Simulation summary

compound & case & functional & remark & result \\
\hline
a-HfO$_2$-coated WSe$_2$ monolayer & O atom (bonded to 3 Hf at 2.02 to 2.11 Å; 2.7 Å from the defect's centre; 4.5 Å into the amorphous HfO2 from the other interface) at interstitial H (charge +1; 6.7 Å into the amorphous HfO2 from the interface) in a stack & PBEsol ΔSCF on HSE06+D3(BJ) geometries & atoms' shifts narrowly missed their lab check; one small model of the interface; includes a wider rearrangement of the stack & O 1s core-level shift relative to the same atom in the defect-free structure 0.44 eV; O 1s chemical shift due to initial-state effects, relative to the same atom in the defect-free system 0.31 eV; contribution of final-state screening to the oxygen 1s XPS shift compared with the same atom without the defect 0.13 eV \\
lone Re ad-atom on Cu(110) & - & RPBE & the same calculation in r2SCAN+rVV10 missed its lab check on barriers; the adatom is metastable, as it's lower once it enters or rearranges the surface; functionals disagree on its spin & surface migration energy by the hopping mechanism, second easiest direction 1.497 eV; activation energy for adatom exchange with a surface atom 0.076 eV \\